PbGe₂Si₅ in Pmm2 was studied in DFT (PBEsol), where its formation energy equals 0.17 eV/atom.
Within SCAN, BAl₃P₂As₂ in Cmm2 (remark: doubtful: it includes the strain energy of another functional's geometry) is found to have a formation energy of -0.42 eV/atom.